When unstrained Ag (Fm-3m) is measured, the resistivity is 1.61 μΩ cm (bulk). PBEsol predicts that Ag [Fm-3m] (+2% uniaxial strain along [110], other dimensions held) has a phonon-limited resistivity at 300 K of 2 μΩ cm.
PBEsol gives V₄ZnC₂P [P6̄m2, #187] a phonon-limited resistivity at 300 K of 32 μΩ cm.
PBEsol predicts that Ca2Rh3Sb [R-3m] has a phonon-limited resistivity at 300 K of 36 μΩ cm.
PBEsol gives CaPtSiGe₂ [I4mm, #107] a phonon-limited resistivity at 300 K of 21 μΩ cm.
PBEsol predicts that LaPt₂Al₂ [P4/mmm, #123] has a phonon-limited resistivity at 300 K of 22 μΩ cm.
r²SCAN gives Zn₃Ir [I4/mmm, #139] (at the lattice parameters of Zn₃Al) a phonon-limited resistivity at 300 K of 24 μΩ cm.
PBEsol gives W₆PtAl [Pm3̄, #200] a phonon-limited resistivity at 300 K of 31 μΩ cm.
PBEsol predicts that MgScPtAu [F4̄3m, #216] (remark: doubtful: two programs disagree under PBEsol) has a phonon-limited resistivity at 300 K of 12 μΩ cm.
r²SCAN predicts that Ti₆Si₂P [P6̄2m, #189] has a phonon-limited resistivity at 300 K of 29 μΩ cm.
r²SCAN gives CuO [P4₂/mmc, #131] (under uniaxial strain of +1.2% in the [001] direction) a phonon-limited resistivity at 300 K of 35 μΩ cm.
PBEsol gives V5RhSi2 [P-4m2] (on the lattice of V5RhGa2) a phonon-limited resistivity at 300 K of 47 μΩ cm.
r²SCAN predicts that Zr₃PdZn₂ [P4mm, #99] has a phonon-limited resistivity at 300 K of 79 μΩ cm.
r²SCAN gives Cu₃Rh₂Pt [P3m1, #156] a phonon-limited resistivity at 300 K of 18 μΩ cm.
r²SCAN predicts that Si₂CGe [P3m1, #156] (+0.8% (0001) biaxial strain) has a phonon-limited resistivity at 300 K of 85 μΩ cm.
PBEsol gives Y2PdSn3 [Cm] a phonon-limited resistivity at 300 K of 84 μΩ cm.
r²SCAN gives Hf2Zr2CN3 [P4mm] a phonon-limited resistivity at 300 K of 20 μΩ cm.
PBEsol predicts that AgInSn [Pmc2₁, #26] has a phonon-limited resistivity at 300 K of 21 μΩ cm.
r²SCAN gives Ta4WMo [P4/mmm] a phonon-limited resistivity at 300 K of 13 μΩ cm.
r²SCAN gives Mg₅Li [P6̄2m, #189] (at the lattice parameters of Mg₅Zn) a phonon-limited resistivity at 300 K of 5 μΩ cm.
PBEsol predicts that TaTi3C4 [Pm-3m] has a phonon-limited resistivity at 300 K of 14 μΩ cm.
PBEsol predicts that NbW [Cmm2, #35] has a phonon-limited resistivity at 300 K of 7 μΩ cm.
r²SCAN predicts that Sr₂RhGa [R3m, #160] has a phonon-limited resistivity at 300 K of 22 μΩ cm.
r²SCAN gives Ti₂WCu₆ [P6/mmm, #191] a phonon-limited resistivity at 300 K of 19 μΩ cm.
PBEsol predicts that Ti₆RuAlC₄ [P6̄m2, #187] has a phonon-limited resistivity at 300 K of 32 μΩ cm.